Computed values

When Zn on Si's site in β-Si3N4 in P63/m (net spin 1 μB at charge +1 and 2 μB at charge 0) is calculated with DD-r²SCAN (remark: the spin is unsure; a lower electronic state was found; such values missed their lab check), the E<sub>em</sub> for electron capture at q = +1 (vertical, if radiative) is 2.44 eV and the vertical hole photoionization energy of the defect in charge state +1 is 4.52 eV.

When NbI<sub>4</sub> → NbI<sub>3</sub> + I (gas phase) is calculated with PBE0-D3(BJ)//ωB97X-D3(BJ) (remark: not checked against measurements), the D_0 is 2.86 eV.

We ran PBE0-D3(BJ) on the gas-phase reaction Si(NEt2)(OMe)3 → SiH(OMe)3 + EtN=CHMe (remark: not checked against measurements) and found that its enthalpy of reaction at 298 K is 152.8 kJ mol⁻¹ and its entropy of reaction, ΔS<sub>rxn</sub> (T = 298 K, P = 1 bar) is 200 J/(mol K).

When an O atom (bonded to 3 W at 2.06 to 2.23 Å and 1 Hf at 2.06 Å; 1.2 Å outside the electrode's outer plane) in a stack of sandwich of m-phase HfO<sub>2</sub>(010) between tungsten (110) slabs (oxygen content raised by 5.6 atoms per nm²) is calculated with LAK ΔSCF on r²SCAN geometries (remark: atoms' shifts narrowly missed their lab check; one small model of the interface; the shift's zero is unsure by a few tenths of an eV), the oxygen 1s binding energy minus its average over the monoclinic HfO<sub>2</sub>(010) region 3 to 5.5 Å away from the metal is 0.26 eV.

When an O atom (bonded to 2 In and 1 Zn; 3.31 Å from the defect) at an O vacancy holding one H (charge +1; as H on metal; the missing O was bonded to 3 In; nearest metals In at 2.1 Å, In at 2.2 Å, In at 2.9 Å, In at 3.5 Å and Zn at 3.6 Å) in a-InZnO (In:Zn = 1:5) is calculated with LAK on r²SCAN geometries (remark: such values missed their lab check; a learned potential made the glass), the ¹⁷O quadrupole coupling C_Q (eQV_zz/h) is 4.77 MHz.

We ran HSE06-D3(BJ)//r²SCAN+rVV10 on the reaction GaCl3(g) → GaCl2* + Cl* (dissociative adsorption; GaCl2 goes to the N rest atom and Cl to the Ga adatom) at an adatom and the nearest rest atom (bare Ga and bare N) on clean GaN(000-1)-(2×2) with Ga adatoms (A = 1.05 nm² per surface cell) (remark: r2SCAN+rVV10 missed its lab check on barriers) and found that its activation barrier from the adsorbed state is 0.42 eV, its transition-state energy relative to the separated reactants is -4.40 eV and its energy barrier of the reverse step is 0.68 eV.

We ran r²SCAN+rVV10 on the reaction F(g) → F(surface) on fluorine-modified NiSi(010) (initially bare, 7.1 adsorbed F/nm², Pnma indexing with b as the smallest lattice constant) (surface area of 1.13 nm² per cell) (remark: not checked against measurements; a rebuilt layer, which a real surface needn't reach; the starting surface has a lower form) and found that its ΔE<sub>r</sub> averaged over coverage from 0 to this value is -5.36 eV.

We ran DFT (r2SCAN) on (10-10) cleavage through a layer of interstitial Li in aluminum nitride in P6<sub>3</sub>mc, no. 186 (wurtzite, 1.62 Li atoms/nm² (1 per 4 primitive surface cells), charge-neutral supercell, cleavage across an interlayer spacing of 1.79 Å, both faces terminated by Al and N, Li in the bulk before cleavage) and found that its Li Bader charge is 0.83 e, its shortest lithium-nitrogen distance is 1.924 Å and its dilation normal to the plane of the sheet is 0.06 Å.

We ran rev-vdW-DF2//r²SCAN+rVV10 on the reaction Mo(CO)6 → Mo(CO)5* + CO* at a full inhibitor layer of methanethiol (bound by MeSH → CH3S* + ½ H2; 7.8 per nm²), less one molecule per cell, on bare molybdenum(110) (A = 1.54 nm² per cell) (remark: not checked against measurements; from a constrained structure, not a true saddle; other bonds change too; the inhibitors move aside, over an unknown barrier) and found that its transition-state energy relative to the separated reactants is 1.49 eV, its E<sub>a</sub> from the adsorbed state is 1.82 eV and its inhibitor-induced shift in transition-state energy (inhibited minus uninhibited surface, each at its best site) is 6.11 eV.

We ran r²SCAN with semicore states on an O atom (bonded to 3 Ga at 1.86 to 1.89 Å) (the 3rd highest in coupling of 3 such) in a-Ga<sub>2</sub>O<sub>3</sub> (defect-free, melt-quenched sample 1) (remark: such values missed their lab check; a learned potential made the glass) and found that its ¹⁷O quadrupole coupling C_Q (eQV_zz/h) is 5.41 MHz.

We ran DFT (r2SCAN) on an H atom (of a hydroxyl; nearest O at 1.005 and 1.59 Å; its O has Zn at 1.91 Å (which has 4 O), Zn at 2.03 Å (4 O)) at interstitial H (charge -1; as a hydroxyl; nearest metals Zn at 2.4 Å, Zn at 2.4 Å, Ga at 2.6 Å, In at 2.9 Å and In at 3.5 Å) in InGaZnO<sub>4</sub> in a low-density amorphous state at 5.24 g/cm³ (remark: such values missed their lab check, which had only other elements; a learned potential made the glass; it may ionize in a larger cell; metals trap two of the electrons, and in HSE06 such forms are almost never as stable as charge +1) and found that its ²H quadrupole coupling C_Q (eQV_zz/h) is 0.184 MHz and its electric field gradient asymmetry parameter is 0.07.

We ran r²SCAN+rVV10 on a freestanding HfO<sub>2</sub> membrane with (100) faces and 6 cation layers, derived from the polar oIII polymorph (Pca2_1) (polarization along c, H<sub>2</sub>O adsorbed on both sides, 3 per side per 25 Å² surface cell) (remark: not checked against measurements; some molecules are loosely bound and turn easily; sensitive to the arrangement of H) and found that its separation of cation layers 1 and 2 (layer 1 at the face with the higher vacuum level) is 2.615 Å, its separation of cation layers 2 and 3 (layer 1 at the face with the higher vacuum level) is 2.612 Å, its separation of cation layers 3 and 4 (layer 1 at the face with the higher vacuum level) is 2.612 Å, its separation of cation layers 4 and 5 (layer 1 at the face with the higher vacuum level) is 2.612 Å and its separation of cation layers 5 and 6 (layer 1 at the face with the higher vacuum level) is 2.615 Å.

When perovskite-structured LaScO<sub>3</sub> (orthorhombic Pnma, fully relaxed, pseudocubic setting with a ≤ b ≤ c) is calculated with r²SCAN+rVV10 (remark: not checked against measurements; from finite fields, so perhaps 2-3% low), the optical dielectric constant along the a axis is 4.54, the ε<sub>∞</sub> (E ∥ b) is 4.68 and the c-axis electronic dielectric constant is 4.68.

When an N atom (in C2H6NSi; bonded to 2 C and Si; accepting an H bond from O) of the adsorbed product of the step O-SiH(NMe2)2* → O-SiH(NMeCH2)* + HNMe2 (earlier: SiH(NMe2)3 binds at O-H and loses NMe2 as HNMe2) on amorphous SiO2 with 4.1 OH per nm² (coverage 0.69 per nm²) is calculated with HSE06 ΔSCF on r²SCAN+rVV10 geometries (remark: not checked against measurements; one small patch, and a learned potential made the glass; the surface is metastable, as it has a lower form; the product may have lower forms), the shift in nitrogen 1s binding energy from that of nitrogen bonded to 2 C and Si in tris(dimethylamino)silane vapour is 0.83 eV.

We ran DFT (LDA) on a bilayer of WSSe (S-W-Se from the bottom) midway between AbA BaB and AbA CbC stacking (registry given bottom first, anions in caps) (remark: not checked against measurements) and found that its total energy relative to the AbA BaB configuration is 30.15 meV per unit cell, its vdW gap d<sub>vdW</sub> (atomic plane to atomic plane) is 3.186 Å and its dipole potential step (upper vacuum relative to lower vacuum) is 1303.6 mV.

We ran RPBE on interstitial B at the coincidence interface of C54 TiSi2(001) with bcc Ta(110) (solute coverage of one atom per 1.18 nm², 6 surface cells matched to 15, twisted by 10.7°, Ta under 1.6% and 0.2% strain, shortest axis taken as a and longest as c) (remark: the same calculation in r2SCAN missed its lab check; an idealized interface, with no sites tried inside the Ta; the conductor would break within itself first) and found that its free-surface minus interface segregation energy per solute atom (Rice-Wang, negative = embrittling), with the solute on the Ta fracture surface is -0.03 eV.

We ran r²SCAN+rVV10 on polar orthorhombic (Pca21) Hf0.75Zr0.25O2 with uncompensated vacancies on 6.25% of the O sites (stress-free, one quasi-random Hf24Zr8O60 cell) and found that its mean Bader charge on Hf atoms is 2.64 e, its mean Bader charge on Zr atoms is 2.32 e and its mean Bader charge on O atoms is -1.37 e.

We ran harmonic transition-state theory on rev-vdW-DF2 on SiH<sub>2</sub>OC(CH<sub>3</sub>)(CHC(CH<sub>3</sub>)(O))* → acac* + SiH<sub>2</sub>* on Ni(111) (acac: acetylacetonate) (remark: this method missed its lab check on barriers; the saddle has no imaginary mode on a rigid slab) and found that its log10(k<sub>f</sub>/s⁻¹) at 200 °C is 6.7, its log10(k<sub>f</sub>/s⁻¹) at 300 °C is 7.8, its log10(k<sub>f</sub>/s⁻¹) at 400 °C is 8.6 and its lg(k<sub>rev</sub>/s⁻¹) at 300 °C, site-normalised, unit coverages is 10.2.

When CH3O adsorbed on Si-terminated tetragonal MoSi2(112) is calculated with RPBE//rev-vdW-DF2 (remark: the same calculation in rev-vdW-DF2 missed its lab check), the ΔE<sub>form</sub> with CH<sub>4</sub>, H<sub>2</sub>O and H<sub>2</sub> gases as the energy reference is 0.21 eV.

We ran r²SCAN+rVV10 on an individual Cu adatom on top of the second pseudomorphic Cu layer on Ru(0001) (remark: not checked against measurements; the added element's arrangement is assumed) and found that its activation energy for adatom hopping along the easiest direction is 0.036 eV and its E<sub>a</sub> for exchange with a surface atom is 0.407 eV.

When the aqueous-phase equilibrium with reactants [Cu(C<sub>2</sub>H<sub>7</sub>NO)(H<sub>2</sub>O)<sub>2</sub>]⁺ + C<sub>2</sub>H<sub>7</sub>NO and products [Cu(C<sub>2</sub>H<sub>7</sub>NO)<sub>2</sub>]⁺ + 2 H<sub>2</sub>O (ligand, in any protonation state: ethanolamine) is calculated with PBE0-D3(BJ)/SMD//B3LYP-D4 with no outer waters (remark: the same calculation in ωB97M-V/SMD missed its lab check; the method's mean absolute error on like measurements is 8.8 log units), the lg K for complex formation at 25 °C is 8.8.

We ran harmonic transition-state theory on rev-vdW-DF2 on Ta(HBr)(NH<sub>2</sub>)Br* dissociation into Ta(NH<sub>2</sub>)Br* + HBr* on the nitrogen-terminated (10-11) surface of ε-TaN (remark: this method missed its lab check on barriers) and found that its log10(k<sub>f</sub>/s⁻¹) at 200 °C is 11.7, its log10(k<sub>f</sub>/s⁻¹) at 300 °C is 11.8, its log10(k<sub>f</sub>/s⁻¹) at 400 °C is 12.0 and its lg(k<sub>rev</sub>/s⁻¹) at 300 °C, site-normalised, unit coverages is 7.7.

We ran r²SCAN+rVV10//rev-vdW-DF2 on an adlayer of CuCp on Al-terminated θ-CuAl2(001) (in-plane cell area 1.83 nm²) (remark: not checked against measurements; the surface itself rearranges) and found that its E<sub>f</sub> per adsorbate at 3.8 nm⁻² (average, referenced to Cu(s), CH<sub>4</sub>(g) and H<sub>2</sub>(g)) is 6.26 eV, its E<sub>f</sub> per adsorbate at 4.4 nm⁻² (average, referenced to Cu(s), CH<sub>4</sub>(g) and H<sub>2</sub>(g)) is 6.39 eV, its E<sub>f</sub> per adsorbate at 4.9 nm⁻² (average, referenced to Cu(s), CH<sub>4</sub>(g) and H<sub>2</sub>(g)) is 6.60 eV and its E<sub>f</sub> per adsorbate at 5.5 nm⁻² (average, referenced to Cu(s), CH<sub>4</sub>(g) and H<sub>2</sub>(g)) is 6.70 eV.

We ran r²SCAN+rVV10 on planar-constrained hexagonal h-AlN with 33.3% of the cations replaced by Zn and 16.7% by V (zero pressure, one Al<sub>24</sub>Zn<sub>16</sub>V<sub>8</sub>N<sub>48</sub> SQS) and found that its effective number of nearest neighbors of N is 4.1 and its average bond distance of N to its bonded neighbors is 1.946 Å.